Calculations on Sr2Zn3As2O2 (I4/mmm) with derived from HSE06, and from the study of doping limits (r2SCAN, against HSE06's band edges) yield an energy span from the hole-doping limit to the electron-doping limit of 1.07 eV.
With derived from HSE06, and from the study of doping limits (r2SCAN, against HSE06's band edges), we obtain for CaLu2Se4 (Pnma) an energy span from the hole-doping limit to the electron-doping limit of 2.19 eV.
With derived from HSE06, and from the study of doping limits (r2SCAN, against HSE06's band edges), we obtain for Li4SrN2 (I41/amd) an energy span from the hole-doping limit to the electron-doping limit of 1.98 eV.
Calculations on CuCd2InS4 (Cm) with derived from HSE06, and from the study of doping limits (r2SCAN, against HSE06's band edges) yield an energy span from the hole-doping limit to the electron-doping limit of 0.78 eV.
With derived from HSE06, and from the study of doping limits (r2SCAN, against HSE06's band edges), we obtain for hexagonal InGaO3 an energy span from the hole-doping limit to the electron-doping limit of 3.63 eV.
With derived from HSE06, and from the study of doping limits (r2SCAN+rVV10, against HSE06's band edges), we obtain for Sr14Sn3As12 (R3) an energy span from the hole-doping limit to the electron-doping limit of 1.37 eV.
With derived from HSE06, and from the study of doping limits (r2SCAN+rVV10, against HSE06's band edges), we obtain for wurtzite-derived Mg2SbN3 an energy span from the hole-doping limit to the electron-doping limit of 2.50 eV.
With derived from HSE06, and from the study of doping limits (r2SCAN+rVV10, against HSE06's band edges), we obtain for Mg5CdS6 (C2/m) an energy span from the hole-doping limit to the electron-doping limit of 2.54 eV.